Simulation summary

## isolated neutral S–Rb atom pair, lowest electronic state found, interaction energy divided by the bare nuclear Coulomb repulsion
scalar-relativistic r²SCAN results
remark: not checked against measurements
Coulomb screening function at an internuclear distance of 1.1 Å: 0.0104
Coulomb screening function at an internuclear distance of 1.2 Å: 0.00748
Coulomb screening function at an internuclear distance of 1.3 Å: 0.00534
Coulomb screening function at an internuclear distance of 1.4 Å: 0.00383
Coulomb screening function at an internuclear distance of 1.5 Å: 0.00278
Coulomb screening function at an internuclear distance of 1.6 Å: 0.00197

## isolated neutral Be–Mg atom pair, lowest electronic state found, interaction energy divided by the bare nuclear Coulomb repulsion
scalar-relativistic r²SCAN results
remark: not checked against measurements
Coulomb screening function at an internuclear distance of 2 Å: 0.00331
Coulomb screening function at an internuclear distance of 2.2 Å: 0.00149
Coulomb screening function at an internuclear distance of 2.4 Å: 0.000166
Coulomb screening function at an internuclear distance of 2.6 Å: -0.000537